Calculated properties

AlF3 in Pm-3m, Mg substituting for Al, 1 in 8 | DFT-PBE (remark: doubtful) | total spin magnetic moment of the cell 0.318 Bohr magnetons | largest local spin magnetic moment μ_spin 0.022 Bohr magnetons
MgP2SnS6, Si substituting for P in a sheet, 1 in 6 | DFT-PBEsol | total spin magnetic moment of the cell 0.999 Bohr magnetons | largest local spin magnetic moment μ_spin 0.066 Bohr magnetons
cadmium bromide (CdBr2), In_{Cd} in a sheet, 1 in 12 | DFT-r2SCAN | total spin magnetic moment of the cell 1 Bohr magnetons | largest local spin magnetic moment μ_spin 0.344 Bohr magnetons
tetragonal Zn2HfO4 in I41/amd, P_{O}, 1 in 16 | DFT (LDA) (remark: doubtful) | total spin magnetic moment of the cell 0.333 Bohr magnetons | largest local spin magnetic moment μ_spin 0.181 Bohr magnetons
monoclinic H2MnO2 in C2/m, Cu_{Mn}, 1 in 6 | LAK | total spin magnetic moment of the cell 4 Bohr magnetons | largest local spin magnetic moment μ_spin 4.552 Bohr magnetons
calcite-type gallium borate in R-3c, neutral V_{Ga}, 40-atom cell | DFT-PBE | total spin magnetic moment of the cell 3 Bohr magnetons | largest local spin magnetic moment μ_spin 0.268 Bohr magnetons
cubic nickel orthosilicate (Ni2SiO4) in Fd-3m, Sb_{Ni}, 1 in 8 | DFT-PBE | total spin magnetic moment of the cell 13 Bohr magnetons | largest local spin magnetic moment μ_spin 1.565 Bohr magnetons
rhombohedral Mg3Al2O6 in R3m, N_{O} (site 1 of 6), 16.7% N | DFT-r2SCAN | total spin magnetic moment of the cell 1 Bohr magnetons | largest local spin magnetic moment μ_spin 0.693 Bohr magnetons
Al4Te2SeS in P3m1, neutral Al vacancy (site 1 of 4), 32-atom cell | PBE+D3(BJ) (remark: doubtful) | total spin magnetic moment of the cell 0.426 Bohr magnetons | largest local spin magnetic moment μ_spin 0.092 Bohr magnetons
orthorhombic disilicon dinitride oxide (Si2N2O) in Cmc21, P_{O}, 16.7% P | DFT-PBEsol | total spin magnetic moment of the cell 1 Bohr magnetons | largest local spin magnetic moment μ_spin 0.340 Bohr magnetons
tetragonal ScInN2 in P4/mmm, neutral V_{Sc}, 32-atom cell | DFT-HSE06 (remark: doubtful) | total spin magnetic moment of the cell 1.004 Bohr magnetons
HfSnO4 in Cm, neutral Sn vacancy (site 2 of 2), 36-atom cell | DFT-r2SCAN (remark: doubtful) | total spin magnetic moment of the cell 2 Bohr magnetons | largest local spin magnetic moment μ_spin 0.681 Bohr magnetons
trigonal MoSSe in P3m1, Sb_{Mo} (site 4 of 4), 8.33% Sb | r2SCAN+rVV10 (remark: doubtful) | total spin magnetic moment of the cell 0.360 Bohr magnetons | largest local spin magnetic moment μ_spin 0.157 Bohr magnetons
orthorhombic Nb2VN3 in Pmn21, neutral Vac_{N} (next to 4 Nb and 2 V), 24-atom cell | DFT-PBE | total spin magnetic moment of the cell 1.071 Bohr magnetons | largest local spin magnetic moment μ_spin 0.399 Bohr magnetons
GeSSe, neutral V_{S} in a sheet, 36-atom cell | HSE03 | total spin magnetic moment of the cell 0.000 Bohr magnetons | largest local spin magnetic moment μ_spin 0.000 Bohr magnetons
B1 magnesium oxide, Bi_{Mg}, 6.25% Bi | DFT-PBEsol (remark: doubtful: the moment doesn't fit the electron count, so bands are partly filled on this k-mesh) | total spin magnetic moment of the cell 0.593 Bohr magnetons | largest local spin magnetic moment μ_spin 0.130 Bohr magnetons